First-principles data

| formula | space group | functional | result |
|---|---|---|---|
| Sn2AlPt2RhY3 | Amm2, orthorhombic | DFT-r2SCAN | shortest Rh–Al distance 2.61 angstrom; shortest Rh–Sn distance 2.74 angstrom; shortest Pt–Al distance 2.77 angstrom; shortest Y–Pt distance 2.91 angstrom |
| PuZn2Br8 | C2/m, monoclinic | r²SCAN+rVV10 | formation energy relative to the convex hull 77 meV/atom; atomisation energy per atom 2.91 eV atom⁻¹; density 4.89 g/cm³; formation energy E_f calculated with spin–orbit coupling (SOC) -1.203 eV atom⁻¹ |
| Ce2O9P2 | Cmce, orthorhombic | DFT-r2SCAN | net magnetic moment μ 0.00 Bohr magnetons per atom |
| TcBaLi3N3 | R-3, rhombohedral | DFT-r2SCAN | CBM effective mass 1.50 m_e |